Calculated properties

| Formula | Space group | Case | Theory | Remark | Result |
|---|---|---|---|---|---|
| Al3Cu2 | P-3m1, No. 164 | freestanding 0.56-nm-diameter nanowire oriented along the [2-1-10] direction, 7 atoms per unit cell, composition Al4Cu3 | RPBE on rescaled r2SCAN geometries | - | density of states at the Fermi level 0.277 states/(eV atom) |
| β-N4Si3 | P6_3/m, No. 176 | Hf_{Si}–O_{N} complex, charge 0, spin 1/2, on the N site with 3 Si at a mean 1.73 Å, about Cs symmetry, nucleus: Si with 4 N at 1.73 to 1.74 Å, 4.64 Å from the atom with the most spin | HSE | this charge is never the stable one; the isotropic part lacks core polarization | isotropic ²⁹Si hyperfine coupling a -43.3 MHz; axial ²⁹Si hyperfine coupling b (A∥ = a + 2b) -2.51 MHz |
| bare Cu2O(111) | - | surface Cu atom (bonded to O, and to N of the adsorbate; 0.4 Å below the adsorbate-free surface's top heavy atom; one of 2 alike) beside intact adsorbed HfCp(NMe2)3, coverage 0.81 per nm² | r2SCAN ΔSCF on r2SCAN+rVV10 geometries | its lab check passed, but had no case like this; another termination may be more stable; the surface is metastable, as it has a lower form; partly dissociated, with a bond stretched by over 18%; less sure for a transition metal in a compound | core-level Cu 2p3/2 binding-energy shift (relative to the substrate's own line) 0.22 eV; initial-state part of the Cu 2p3/2 shift (relative to the substrate's own line) -0.14 eV; final-state (screening) part of the Cu 2p3/2 shift (relative to the substrate's own line) 0.36 eV |
| α-cristobalite SiO2(101) with 4.9 F atoms per nm² | - | ligand transfer F* + SnCl2 → Cl* + SnFCl, which hands Cl to a top Si atom (originally bonded to 3 O and 1 F), A = 1.63 nm² per surface cell | r2SCAN+rVV10 | - | zero-point correction to the activation barrier (from the adsorbed state) -0.02 eV; zero-point correction to the transition-state energy (relative to the separated reactants) -0.01 eV; zero-point correction to the adsorption energy before reaction 0.01 eV; zero-point correction to the reaction energy (from the separated reactants to the separated products) -0.02 eV |
| amorphous In-Zn-O with In:Zn = 2:1 | - | O atom (bonded to 3 In and 1 Zn at 1.99 to 2.29 Å), pristine, quenched model 8 | LAK on r2SCAN geometries | such values missed their lab check; a learned potential made the glass | quadrupole coupling C_Q of ¹⁷O -1.83 MHz |
| hydroxylated monoclinic HfO2(-111), with 2.3 terminal OH and 2.3 bridging OH per nm² | - | reaction O-H* + O-Hf(OtBu)3* → (O)2Hf(OtBu)2* + tBuOH (later ligand exchange; following O-H* + Hf(OtBu)4 → O-Hf(OtBu)3* + tBuOH; the grafted Hf is bonded to two O of the surface), 1.31 nm² cell | ωB97M-V//r2SCAN+rVV10 | r2SCAN+rVV10 missed its lab check on barriers; a higher saddle may lie on the way; a lower path may exist; may be largely strain; other bonds change too; the saddle may be that of another motion | overall barrier (largest rise from any state to a later one, desorption included) 2.27 eV |
| Ni(CH2CHCH2)2* → Ni(CH2CHCH2)(CH2CHCH)* + H* on Ni-precovered, Si-terminated NiSi2(111) (15.6 Ni/nm²) | - | lateral cell area: 1.15 nm² | harmonic transition-state theory on RPBE//rev-vdW-DF2 | the barrier may be too low, as DFT didn't follow the whole path; may be too fast, as any rise to the separated fragments isn't counted | log10 of the reaction probability per collision from the gas (300 °C) -3.2 |
| gas-phase reaction TaBr3F2 + HF → TaBr2F3 + HBr | - | - | CCSD(T)//ωB97X-D3(BJ) | the same calculation in ωB97M-V missed its lab check on activation energies; its basis overbinds saddles with such heavy atoms, so the barrier is probably too low | activation enthalpy at 298 K (from separated reactants, singlet path) -6.6 kJ/mol |